| Crystal | Method | Energy from the start [eV] |
|---|---|---|
| Si: silicon with 1 B and 1 P added, and 4 Si removed, structure ca59c1 | PBEsol | -0.65 |